Computed values

Q: What does LAK on r2SCAN geometries give for an O atom (bonded to 1 In and 2 Zn; to 1 In and 3 Zn without the defect; 3.75 Å from the defect) at an O vacancy holding one H (charge +1; as H on metal; the missing O was bonded to 1 Ga and 2 Zn; nearest metals Zn at 1.9 Å, Zn at 2.1 Å, Ga at 2.1 Å, Zn at 2.8 Å and In at 3.3 Å) in amorphous form of InGaZnO4 (remark: such values missed their lab check; a learned potential made the glass; includes a lasting rearrangement of the glass)?
A: The C_Q (e²qQ/h) of ¹⁷O is 4.37 MHz.